DFT results

CaIn2As2 (P6_3/mmc) by DFT-PBEsol => Hill-averaged shear modulus G_H 31.34 GPa, E_Hill 78.20 GPa, stiffness matrix element C11 97.52 GPa, stiffness matrix element C12 28.27 GPa, stiffness matrix element C13 30.17 GPa, stiffness matrix element C33 92.51 GPa
ordered Cs0.5Rb0.5CdSb0.5As0.5 (Amm2) by PET-OMAD-S (machine-learned potential) => Hill-averaged shear modulus G_H 11.72 GPa, E_Hill 29.32 GPa, maximum zone-centre phonon frequency ω_max of the modelled cell 155.0 cm⁻¹, relative energy vs. Imm2 ordering -2.748 meV/atom, ν (Hill average) 0.251, polycrystalline longitudinal elastic wave velocity v_l 2.525 km/s
Zr6WPd (I4/mmm) by SevenNet-0 (machine-learned potential) => Hill-averaged shear modulus G_H 9.45 GPa, E_Hill 27.52 GPa, stiffness matrix element C11 133.7 GPa, stiffness matrix element C12 101.3 GPa, stiffness matrix element C13 94.04 GPa, stiffness matrix element C33 103.5 GPa
Zn2In2GaGe (P-1), P-1 order with 67% unlike pairs by PET-OMAD-S (machine-learned potential) => Hill-averaged shear modulus G_H 12.81 GPa, E_Hill 35.70 GPa, maximum zone-centre phonon frequency ω_max of the modelled cell 183.3 cm⁻¹, ν (Hill average) 0.394, polycrystalline longitudinal elastic wave velocity v_l 3.204 km/s, polycrystalline shear wave velocity 1.340 km/s